Calculations on BiCoAsO₅ [P-1, No. 2] with DFT (r2SCAN) yield a maximum atom-resolved spin moment of 2.629 μ_B.
Calculations on a neutral germanium vacancy in Co₃Fe₂Ge [P-3m1, No. 164] (36-atom cell) with DFT-PBEsol yield a maximum atom-resolved spin moment of 2.794 μ_B.
Calculations on PtMnSe₄ [P2/m, No. 10] with r²SCAN+rVV10+SOC yield a maximum atom-resolved spin moment of 3.482 μ_B and a largest absolute orbital contribution to an atom's magnetic moment of 0.016 μ_B.
With HISS, we obtain for MnInF₃ [Ama2, No. 40] (remark: not the ground state) a maximum atom-resolved spin moment of 4.305 μ_B.
Calculations on a (010)-oriented surface of Al₅Co₆Nb [Cmmm, No. 65] (6.1 Å film) with hybrid DFT (HSE06) (remark: doubtful) yield a maximum atom-resolved spin moment of 1.472 μ_B.
Calculations on vanadium replacing tin in SnTiBa₂O₆ [Fm-3m, No. 225] (1 in 4) with DFT-PBEsol (remark: doubtful) yield a maximum atom-resolved spin moment of 0.614 μ_B.
Calculations on a neutral Sc vacancy in Sc2IrCrO8 [Cmmm] (24-atom cell) with DFT (r2SCAN) yield a maximum atom-resolved spin moment of 1.300 μ_B.
With DFT (r2SCAN), we obtain for La4CoNi3O10 [P-1] a maximum atom-resolved spin moment of 1.598 μ_B.
Calculations on Rb2PuO2Cl4 [C2/m] with r²SCAN0 yield a maximum atom-resolved spin moment of 2.287 μ_B.
With HSE03, we obtain for XA-type CoFe₂Si a maximum atom-resolved spin moment of 3.001 μ_B.
With HISS, we obtain for Mn₃Cd₂O₈ [C2/m, No. 12] (remark: not the ground state) a maximum atom-resolved spin moment of 2.815 μ_B.
With r²SCAN+rVV10, we obtain for a sheet of VMn3Te8 (remark: doubtful: the moment doesn't fit the electron count, so bands are partly filled on this k-mesh) a maximum atom-resolved spin moment of 3.642 μ_B.
With HISS, we obtain for a (11-20)-oriented surface of AgNiF₂ [R-3m, No. 166] (4.4 Å film) a maximum atom-resolved spin moment of 1.807 μ_B.
With hybrid DFT (HSE06), we obtain for Ba2Ru7O18 [P-1] (remark: doubtful) a maximum atom-resolved spin moment of 1.990 μ_B.
Calculations on a neutral phosphorus vacancy (site 2 of 5) in GaIn₇P₅As₃ [P3m1, No. 156] (48-atom cell) with DFT (r2SCAN) yield a maximum atom-resolved spin moment of 0.086 μ_B.
Calculations on arsenic replacing copper in 3R-CuLaO₂ (1 in 8) with hybrid DFT (HSE06) (remark: doubtful: differences from other cells or methods may come from unequal k-meshes, smearings or other settings) yield a maximum atom-resolved spin moment of 0.463 μ_B.